Q: What does r2SCAN give for the (103) surface of CaPd2Si2 (I4/mmm) (slab: large)?
A: The E_ads of OH (r2SCAN) is -1.58 eV.

Q: What does r2SCAN give for the (11-21) surface of ErAgPb (P-62m)?
A: The E_ads of OH (r2SCAN) is -2.67 eV.

Q: What does r2SCAN give for the (10-10) face of hexagonal Al3PtNb2 (P6_3/mmc)?
A: The E_ads of OH (r2SCAN) is -2.06 eV, the meta-GGA (r2SCAN) adsorption energy for *Cl is -2.42 eV and the E_ads(Cl) − E_ads(OH) (r²SCAN) is -0.358 eV.

Q: What does r2SCAN give for Ba4Nb14O23 (Cmmm) (remark: −2.43 eV on another face)?
A: The E_ads of OH (r2SCAN) is -1.324 eV.

Q: What does r2SCAN give for the (0001) face of trigonal Mg2B (P-3m1)?
A: The E_ads of OH (r2SCAN) is -2.07 eV, the meta-GGA (r2SCAN) adsorption energy for *Cl is -2.20 eV and the E_ads(Cl) − E_ads(OH) (r²SCAN) is -0.132 eV.

Task: estimate the r2SCAN result for the (11-1) face of monoclinic InPt2Ba2 (C2/c) (slab: large).
Answer: E_ads of OH (r2SCAN) -2.08 eV, E_ads of OOH (r2SCAN) 0.88 eV and r2SCAN adsorption energy difference (OH minus OOH) -2.964 eV

Task: estimate the r2SCAN result for the (110) surface of Hf2Pt3 (I4/mmm).
Answer: E_ads of OH (r2SCAN) -2.35 eV

Q: What does r2SCAN give for the (111) face of orthorhombic Pd3Se (Cmcm) (slab: large)?
A: The E_ads of OH (r2SCAN) is 0.46 eV, the E_ads of OOH (r2SCAN) is 3.62 eV and the r2SCAN adsorption energy difference (OH minus OOH) is -3.158 eV.

Q: What does r2SCAN give for the (11-20) face of rhombohedral CuCo4Ti3 (R-3m)?
A: The E_ads of OH (r2SCAN) is -1.97 eV, the meta-GGA (r2SCAN) adsorption energy for *Cl is -2.35 eV and the E_ads(Cl) − E_ads(OH) (r²SCAN) is -0.377 eV.

Task: estimate the r2SCAN result for the (11-21) face of hexagonal InMg2 (P-62m).
Answer: E_ads of OH (r2SCAN) -2.11 eV, meta-GGA (r2SCAN) adsorption energy for *Cl -2.36 eV and E_ads(Cl) − E_ads(OH) (r²SCAN) -0.242 eV

Task: estimate the r2SCAN result for the (0001) face of moncheite (PtTe2) (slab: large).
Answer: E_ads of OH (r2SCAN) 1.06 eV, E_ads of OOH (r2SCAN) 4.45 eV and r2SCAN adsorption energy difference (OH minus OOH) -3.394 eV